r²SCAN run on Ti4GeC2P (P-6m2), -1% uniaxial strain along [11-20] finished: mean lateral strain ε_lat = 0.223 %
HSE run on chalcopyrite ZnSnAs2, +1.6% uniaxial strain along [110] finished: mean lateral strain ε_lat = -0.381 %